crystal, space group, system, theory, remark, result
V2WHf2Se10, "P-3m1, trigonal", -, rVV10, -, net moment 0.14 μB per atom
Cd2Zr, "I4_1/amd, tetragonal", -, PET-OMat-S (machine-learned potential), -, elastic constant C44 43.28 GPa; Poisson's ratio (Hill average) 0.329; longitudinal speed of sound in a polycrystal 3.930 km/s; transverse speed of sound in a polycrystal 1.983 km/s; elastic Debye temperature 236.9 K
SnMg2Si2O8, "C2/m, monoclinic", -, OFR2, -, hole mass (harmonic mean over directions) 2.819 m_e
Mg2GdAu, I4/mmm, -, r²SCAN, -, longitudinal speed of sound in a polycrystal 3.566 km/s; transverse speed of sound in a polycrystal 1.864 km/s; elastic Debye temperature 226.0 K
C7H5FO2, "P2_1, monoclinic", -, r2SCAN+rVV10, -, volume 9.4 Å³ per atom
ZnMg2O3, "I4/mmm, tetragonal", "biaxial ε_∥ = +0.5%, (100) plane", mBJ, -, computed smallest direct gap 5.460 eV
Sb6TeO12, "R-3, rhombohedral", -, HLE16, doubtful, mean electron mass 2.79 electron masses
Ge2Si, "I4/mmm, tetragonal", relaxed from the MoSi2 structure type, GGA-PBEsol, -, density of states within about 0.2 eV of the Fermi level 0.427 states/eV per atom; mean Fermi velocity 12.04 10⁵ m/s; energy relative to the I4/mmm structure 6.85 meV/atom
C5FeO5, "C2/c, monoclinic", under 6 GPa, HSE06+D3, doubtful, hole mass (harmonic mean over directions) 4.849 m_e
Al3PtIrMo3, "P3, trigonal", "P3 ordered phase, 50% dissimilar pairs", HSE, -, computed band gap 0.00 eV
ordered In0.25Ga0.75P, "P3m1, trigonal", -, r²SCAN, -, lattice constant a 3.914 Å; lattice constant c 12.96 Å; density 4.324 g/cm³; mean distance to the nearest neighbour 2.381 Å
Mo2Ta2Nb3, "R-3m, rhombohedral", -, GGA-PBEsol, -, volume 16.8 Å³ per atom
As2Sb2S3Te3, P2/m, -, optB88-vdW, doubtful: it includes the strain energy of another functional's geometry, energy of formation -0.10 eV per atom
RhNiCs2S4, "P2/c, monoclinic", -3% uniaxial deformation along [010], r2SCAN+rVV10, -, net moment 0.12 μB per atom
SrCaTi4O8, Amm2, -, MACE-MPA-0 (machine-learned potential), without LO-TO splitting, top optical phonon 535 cm⁻¹
CaCu2ZrS4, I222, at 3 GPa, SCAN, doubtful: the gap is so narrow that the bands may be crossed or inverted, computed band gap 0.12 eV
ordered AlP0.2As0.4Sb0.4, "I-4m2, tetragonal", -, PET-OMAD-S+D3(BJ) (machine-learned potential), -, energy of formation -0.22 eV per atom
SrCrF6, Fm-3m, -, PET-OMat-S (machine-learned potential), -, lowest optical phonon at the zone centre (negative if imaginary) -32.04 cm⁻¹
AlZnTi, "P6_3/mmc, hexagonal", -, MACE-MPA-0 (machine-learned potential), -, elastic constant C44 98.55 GPa; Poisson's ratio (Hill average) 0.191; longitudinal speed of sound in a polycrystal 6.844 km/s; transverse speed of sound in a polycrystal 4.231 km/s; elastic Debye temperature 559.7 K
W2SrSe6, "C2/m, monoclinic", -, r²SCAN, -, volume 27.3 Å³ per atom
CoFe3Hf4, "P4/mmm, tetragonal", -, GGA-PBEsol, -, volume 14.9 Å³ per atom
Mg2CdSn3O6, Cm, +2.25% shear strain between [100] and [010], MGGAC, -, mean electron mass 0.30 electron masses
ordered In0.625Ga0.375As, "Pmm2, orthorhombic", "Pmm2 ordered phase, 54% dissimilar pairs", optB88-vdW, doubtful: it includes the strain energy of another functional's geometry, energy of formation -0.25 eV per atom
Li2TeF6, "P-31m, trigonal", "P-31m ordered phase, 67% dissimilar pairs", r²SCAN, -, volume 11.3 Å³ per atom